Simulation summary

With r2SCAN+rVV10, we obtain for the 180° domain wall on (11-20) in wurtzite BN (the armchair inversion boundary, at +2% biaxial strain across the polar axis) a mean B bond length in the bulk-like region of a domain of 1.583 Å, an average length of the bonds formed by B at the domain boundary of 1.576 Å and an average B bond length at the saddle point of domain-wall motion of 1.572 Å.